Within r²SCAN, Ta4N5 (I4/m) is found to have a modulus of rigidity of 181 GPa and a Young's modulus of 455 GPa. Within r²SCAN with independent particles and G0W0's gap, at 230 nm, rutile-type ZrO2 (P42/mnm) is found to have a birefringence at 230 nm (if below the direct band gap) of 0.141 and an index of refraction at λ = 230 nm (if hν is below the direct bandgap) of 2.42. orthorhombic sodium cuprate(III) (Amm2, No. 38) (temperature: 300) was studied in Boltzmann equation in the hybrid HSE06, where its mean phonon thermal conductivity at 300 K from Boltzmann transport with the HSE06 hybrid functional equals 15.67 W m-1 K-1, its smallest eigenvalue of the HSE06 κ_l tensor at 300 K equals 4.26 W m-1 K-1, its maximum-to-minimum directional phonon thermal conductivity ratio at 300 K from HSE06 equals 8.7, its mean relative phonon linewidth at 300 K (HSE06) equals 2.5 % and its coherence fraction κ_C/κ_L at 300 K (HSE06, BTE) equals 2.16 %. tetragonal ordered Hf0.5Zr0.5N (P4/mmm, No. 123) was studied in r²SCAN, where its r2SCAN logarithmically averaged phonon energy ħω_log equals 26.0 meV, its defect-free London length λ_L with the r2SCAN functional equals 30 nm, its coherence length ξ of the defect-free superconductor calculated with the r2SCAN functional equals 59 nm, its relative width of the superconducting gap distribution on the Fermi surface (r2SCAN functional) equals 47 %, its r2SCAN product λ⟨ω²⟩ of EPC constant and mean square phonon frequency equals 1200 meV² and its defect-free depairing current density j_dp equals 193 MA/cm². Within r²SCAN+rVV10, cubic copper hafnium sulfide CuHf4S8 (F-43m, No. 216) is found to have a variation of reflectance R with polarisation at 555 nm of 0 points. AgCu2TaSe4 (P-42m) (temperature: 300) was studied in r²SCAN, where its lattice thermal conductivity along the c axis at 300 K (BTE, r2SCAN) equals 2.81 W m-1 K-1. Within HSE, trigonal Mg2Sn(CN2)N2 (P-3m1, No. 164) (temperature: 300) is found to have a largest principal value of the lattice thermal conductivity tensor at 300 K (HSE06, phonon BTE) of 14.86 W m-1 K-1, a HSE06-BTE average κ_lat at 300 K with no isotope scattering of 12.98 W m-1 K-1, a τ_4ph⁻¹/τ_tot⁻¹ for heat-carrying phonons at T = 300 K (HSE06, Boltzmann equation) of 10.5 %, a thermal-conductivity-weighted median phonon mean free path at 300 K from HSE06 BTE calculations of 19.1 nm, a HSE06 lattice thermal conductivity in the a direction at 300 K from the phonon BTE of 14.86 W m-1 K-1 and a HSE06-BTE κ_l ∥ b at 300 K of 14.86 W m-1 K-1. orthorhombic InSbSe (Pnma, No. 62) (temperature: 600, bands: hse06, carriers: electrons, doping: 19) was studied in r²SCAN's bands fitted to HSE06's (with spin-orbit coupling), where its E_g of the adopted band structure in HSE06 with spin-orbit interaction equals 1.39 eV. CaNb2O4 (Pbcm) was studied in an independent-particle absorption spectrum (r²SCAN+rVV10, shifted to HSE06's gap), where its calculated optical absorption edge minus bandgap equals 0.22 eV, its birefringence value (Δn) at λ = 589 nm equals 1.270 and its refractive index at 589 nm equals 3.10. orthorhombic Co3GeSi5 (Cmce, No. 64) was studied in r²SCAN, where its total magnetic moment per atom equals 0.00 Bohr magnetons per atom. Within optB86b-vdW, Ti2PTe2 (R-3m) is found to have a V/N of 21.7 A^3/atom. Within r²SCAN, tetragonal zirconium technetium germanide ZrTcGe (P4/nmm, No. 129) is found to have a maximum on-site magnetic moment of 0.77 μ_B, a saturation magnetisation μ_0M_s of 0.22 T, an absolute spin polarisation at the Fermi level of 21 % and an energy change from FM to the most stable non-FM ordering of 18.6 meV per magnetic atom. As measured, NiS (millerite, R3m) has a formation enthalpy of -0.425 eV/atom (298.15 K). Within r²SCAN, tetragonal nickel monosulfide (P4_2/mmc, No. 131) (NSP calculation) is found to have a formation energy from the elements of -0.45 eV per atom. Within the Boltzmann equation for a metal (r²SCAN, scaled by Ziman's formula, with PBEsol's spin-orbit correction), ScHfB4 (P6/mmm) (spin-orbit: if heavy) is found to have a r2SCAN Ziman electron-phonon resistivity at 77 K, SOC-corrected where applicable of 0.48 micro-ohm cm. Within r²SCAN, tetragonal zinc platinum tungsten sulfide ZnPtW2S8 (P4_2/mcm, No. 132) is found to have a calculated Kane energy at the minimum direct band gap of 0.00 eV. rhombohedral In2AsTe (R-3m, No. 166) (spin-orbit: if heavy) was studied in the bands' velocities (r²SCAN, with PBEsol's spin-orbit correction), where its r2SCAN plasma energy including any spin-orbit correction equals 5.81 eV.